Simulation summary

BaMo3O10 in P21/c, (10-1) surface by r²SCAN => surface energy 0.35 J/m2
Zr-Ni-Al compound Zr2NiAl3 in No. 166, (20-25)-oriented surface, non-spin-polarized by GGA-PBEsol => surface energy 2.13 J/m2
A15 Nb3Ge in Pm-3n, (111) surface by r²SCAN => surface energy 2.03 J/m2
Hf-Ni-Ir compound Hf4NiIr in No. 97, (101)-oriented surface by r²SCAN => surface energy 2.02 J/m2
Sb3AsS6 in Pmc21, (012) surface by r2SCAN+rVV10 => surface energy 0.29 J/m2
AgCuHgGeTe4 in No. 82, (110)-oriented surface by r²SCAN => surface energy 0.33 J/m2
tetragonal pentatungsten trisilicide, (112)-oriented surface by r²SCAN => surface energy 2.43 J/m2
Cu2In2SiS6 in No. 9, (110)-oriented surface by r2SCAN+rVV10 => surface energy 0.57 J/m2
Ba-La-Au compound Ba3LaAu4 in No. 123, (110)-oriented surface by r²SCAN => surface energy 0.55 J/m2
Nb5Te4 in I4/m, (110) surface by r²SCAN => surface energy 0.36 J/m2
Ni-In-Ga compound Ni3InGa2 in No. 191, (10-10)-oriented surface, non-spin-polarized by r²SCAN => surface energy 1.52 J/m2
barium strontium uranium nitride BaSr2UN4 in No. 42, (111)-oriented surface by r²SCAN => surface energy 0.74 J/m2
U-Mn compound UMn in No. 227, (210)-oriented surface by GGA-PBEsol => surface energy 2.42 J/m2
Ca3IrSi3 in Cmcm, (011) surface by r²SCAN => surface energy 0.98 J/m2
gadolinium zirconate in No. 227, (111)-oriented surface by r²SCAN (remark: may be polar) => surface energy 1.50 J/m2
MgHgSnSiP4 in No. 82, (101)-oriented surface by r²SCAN (remark: may be polar) => surface energy 0.79 J/m2